Computed values

Calculations on an O atom (bonded to C, and to Hf of the surface) of intact adsorbed HCOOH on pristine monoclinic HfO2(-111) (surface concentration Γ = 0.76 nm⁻²) with r²SCAN on r²SCAN+rVV10 geometries (remark: at best metastable, as a reacted form is lower) yield an atoms-in-molecules (AIM) charge on O in the ground state of -1.28 e, a Bader atomic charge q(O) in the core-hole final state, hole charge counted of -0.73 e and a number of electrons gained by the adsorbate on core-hole formation from Bader analysis, which overestimates the charge transfer of 0.32.